formula, space group, method, remark, result
BaAgAs, "P63/mmc, #194", r2SCAN+rVV10 shifted to the HSE06 gap, -, calculated onset above band gap 0.03 eV; onset of direct absorption at 10 per μm 1.94 eV; direct absorption at 589 nm 18 per μm; efficiency of an ideal solar cell 0.5 μm thick by direct absorption 22.0 %
BaAgScSeS2, Cmcm, r2SCAN shifted to the HSE06 gap, -, calculated onset above band gap 0.20 eV; onset of direct absorption at 10 per μm 3.02 eV; direct absorption at 589 nm 0.23 per μm; efficiency of an ideal solar cell 0.5 μm thick by direct absorption 14.4 %
AmB4O8, "C2/c, #15", r2SCAN shifted to the HSE06 gap, -, calculated onset above band gap 0.04 eV; onset of direct absorption at 10 per μm 2.07 eV; direct absorption at 589 nm 9.6 per μm; efficiency of an ideal solar cell 0.5 μm thick by direct absorption 24.3 %
K2Ir(IO3)6, "R-3, #148", r2SCAN shifted to the HSE06 gap, -, calculated onset above band gap 0.60 eV; onset of direct absorption at 10 per μm 3.80 eV; direct absorption at 589 nm 0.59 per μm; efficiency of an ideal solar cell 0.5 μm thick by direct absorption 5.3 %
KCu3O2(AsO4)2, "C2/m, #12", r2SCAN shifted to the HSE06 gap, -, calculated onset above band gap 0.58 eV; onset of direct absorption at 10 per μm 2.86 eV; direct absorption at 589 nm 0.00 per μm; efficiency of an ideal solar cell 0.5 μm thick by direct absorption 10.8 %
AgAuAl2O4, "P-6m2, #187", r2SCAN shifted to the HSE06 gap, -, calculated onset above band gap 1.22 eV; onset of direct absorption at 10 per μm 2.92 eV; direct absorption at 589 nm 0.00 per μm; efficiency of an ideal solar cell 0.5 μm thick by direct absorption 4.1 %
C10H6Cl3NO2S, "P-1, #2", r2SCAN+rVV10 shifted to the HSE06 gap, -, calculated onset above band gap 0.04 eV; onset of direct absorption at 10 per μm 2.20 eV; direct absorption at 589 nm 0.00 per μm; efficiency of an ideal solar cell 0.5 μm thick by direct absorption 15.1 %
Cs2ZnCrS4, "Fddd, #70", r2SCAN+rVV10 shifted to the HSE06 gap, -, calculated onset above band gap 0.03 eV; onset of direct absorption at 10 per μm 2.65 eV; direct absorption at 589 nm 0.00 per μm; efficiency of an ideal solar cell 0.5 μm thick by direct absorption 12.8 %
ordered Hg0.5Cd0.5I2, "P-4m2, #115", r2SCAN shifted to the HSE06 gap+SOC, -, calculated onset above band gap 0.10 eV; onset of direct absorption at 10 per μm 3.12 eV; direct absorption at 589 nm 0.00 per μm; efficiency of an ideal solar cell 0.5 μm thick by direct absorption 16.2 %
Cs2KNp3O12, "R-3m, #166", r2SCAN shifted to the HSE06 gap+SOC, -, calculated onset above band gap 0.24 eV; onset of direct absorption at 10 per μm 3.08 eV; direct absorption at 589 nm 0.00 per μm; efficiency of an ideal solar cell 0.5 μm thick by direct absorption 10.4 %
LaAgTe2, "P21/c, #14", r2SCAN+rVV10 shifted to the HSE06 gap, -, calculated onset above band gap 0.11 eV; onset of direct absorption at 10 per μm 2.29 eV; direct absorption at 589 nm 4.0 per μm; efficiency of an ideal solar cell 0.5 μm thick by direct absorption 29.2 %
MgCd4Te5, R3m, r2SCAN shifted to the HSE06 gap+SOC, -, calculated onset above band gap 0.11 eV; onset of direct absorption at 10 per μm 2.88 eV; direct absorption at 589 nm 3.5 per μm; efficiency of an ideal solar cell 0.5 μm thick by direct absorption 27.8 %
KLiPaTe3, "Cmcm, #63", r2SCAN+rVV10 shifted to the HSE06 gap, -, calculated onset above band gap 0.30 eV; onset of direct absorption at 10 per μm 3.70 eV; direct absorption at 589 nm 0.00 per μm; efficiency of an ideal solar cell 0.5 μm thick by direct absorption 7.6 %
IrI2Br, "C2/m, #12", r2SCAN+rVV10 shifted to the HSE06 gap, -, calculated onset above band gap 0.28 eV; onset of direct absorption at 10 per μm 2.84 eV; direct absorption at 589 nm 0.00 per μm; efficiency of an ideal solar cell 0.5 μm thick by direct absorption 10.7 %
Sc4N2S3, C2/m, r2SCAN shifted to the HSE06 gap, -, calculated onset above band gap 0.61 eV; onset of direct absorption at 10 per μm 3.46 eV; direct absorption at 589 nm 0.00 per μm; efficiency of an ideal solar cell 0.5 μm thick by direct absorption 6.1 %
CsFeO4, "Pnma, #62", r2SCAN+U shifted to the HSE06 gap, -, calculated onset above band gap 0.02 eV; onset of direct absorption at 10 per μm 1.81 eV; direct absorption at 589 nm 13 per μm; efficiency of an ideal solar cell 0.5 μm thick by direct absorption 18.2 %
AgZrGe2O7, "C2, #5", r2SCAN shifted to the HSE06 gap, -, calculated onset above band gap 0.15 eV; onset of direct absorption at 10 per μm 2.21 eV; direct absorption at 589 nm 0.00 per μm; efficiency of an ideal solar cell 0.5 μm thick by direct absorption 16.7 %
C16H14N2O, "P21/m, #11", r2SCAN+rVV10 shifted to the HSE06 gap, -, calculated onset above band gap 0.01 eV; onset of direct absorption at 10 per μm 4.19 eV; direct absorption at 589 nm 0.00 per μm; efficiency of an ideal solar cell 0.5 μm thick by direct absorption 11.2 %
ordered ZrTe0.5Se1.5, "Cc, #9", r2SCAN+rVV10 shifted to the HSE06 gap, -, calculated onset above band gap 0.78 eV; onset of direct absorption at 10 per μm 1.47 eV; direct absorption at 589 nm 61 per μm; efficiency of an ideal solar cell 0.5 μm thick by direct absorption 8.7 %
Li6Co2O7, "P-1, #2", r2SCAN+U shifted to the HSE06 gap, -, calculated onset above band gap 0.11 eV; onset of direct absorption at 10 per μm 2.63 eV; direct absorption at 589 nm 0.00 per μm; efficiency of an ideal solar cell 0.5 μm thick by direct absorption 12.1 %
ordered Cd0.5Zn0.5Te, "P3m1, #156", r2SCAN shifted to the HSE06 gap+SOC, -, calculated onset above band gap 0.17 eV; onset of direct absorption at 10 per μm 2.98 eV; direct absorption at 589 nm 2.9 per μm; efficiency of an ideal solar cell 0.5 μm thick by direct absorption 26.4 %
EuDy2S4, "Pnma, #62", r2SCAN shifted to the HSE06 gap, 4f levels left out, calculated onset above band gap 0.00 eV; onset of direct absorption at 10 per μm 2.57 eV; direct absorption at 589 nm 7.5 per μm; efficiency of an ideal solar cell 0.5 μm thick by direct absorption 30.0 %
SrGe2, "Pnma, #62", r2SCAN shifted to the HSE06 gap, -, calculated onset above band gap 0.33 eV; onset of direct absorption at 10 per μm 1.52 eV; direct absorption at 589 nm 34 per μm; efficiency of an ideal solar cell 0.5 μm thick by direct absorption 20.5 %
NbP3O9, "Cc, #9", r2SCAN shifted to the HSE06 gap, -, calculated onset above band gap 0.08 eV; onset of direct absorption at 10 per μm 2.22 eV; direct absorption at 589 nm 0.56 per μm; efficiency of an ideal solar cell 0.5 μm thick by direct absorption 9.1 %
InCrCl2F, P4/mmm, r2SCAN+U shifted to the HSE06 gap, -, calculated onset above band gap 1.07 eV; onset of direct absorption at 10 per μm 2.94 eV; direct absorption at 589 nm 0.00 per μm; efficiency of an ideal solar cell 0.5 μm thick by direct absorption 6.9 %
SrSbS2F, P-1, r2SCAN+rVV10 shifted to the HSE06 gap, -, calculated onset above band gap 0.26 eV; onset of direct absorption at 10 per μm 2.46 eV; direct absorption at 589 nm 0.20 per μm; efficiency of an ideal solar cell 0.5 μm thick by direct absorption 16.4 %
CsCuPo, "C2/m, #12", r2SCAN shifted to the HSE06 gap+SOC, -, calculated onset above band gap 0.01 eV; onset of direct absorption at 10 per μm 2.11 eV; direct absorption at 589 nm 10 per μm; efficiency of an ideal solar cell 0.5 μm thick by direct absorption 22.0 %
BaGdCuSeS2, "Cmcm, #63", r2SCAN+rVV10 shifted to the HSE06 gap, -, calculated onset above band gap 0.61 eV; onset of direct absorption at 10 per μm 3.39 eV; direct absorption at 589 nm 0.00 per μm; efficiency of an ideal solar cell 0.5 μm thick by direct absorption 8.1 %
Ce3Ti2N6, "I4/mmm, #139", r2SCAN shifted to the HSE06 gap, -, calculated onset above band gap 0.00 eV; onset of direct absorption at 10 per μm 1.38 eV; direct absorption at 589 nm 3.4 per μm; efficiency of an ideal solar cell 0.5 μm thick by direct absorption 32.8 %
SrGeIrO6, "P-31c, #163", r2SCAN shifted to the HSE06 gap, -, calculated onset above band gap 0.12 eV; onset of direct absorption at 10 per μm 2.11 eV; efficiency of an ideal solar cell 0.5 μm thick by direct absorption 23.8 %
Ba2CaPbSe4, "P2/m, #10", r2SCAN shifted to the HSE06 gap+SOC, -, calculated onset above band gap 0.05 eV; onset of direct absorption at 10 per μm 2.98 eV; direct absorption at 589 nm 0.00 per μm; efficiency of an ideal solar cell 0.5 μm thick by direct absorption 11.2 %
K3MnCl6, "P21/c, #14", r2SCAN+U+rVV10 shifted to the HSE06 gap, -, calculated onset above band gap 0.11 eV; onset of direct absorption at 10 per μm 3.27 eV; direct absorption at 589 nm 0.00 per μm; efficiency of an ideal solar cell 0.5 μm thick by direct absorption 11.3 %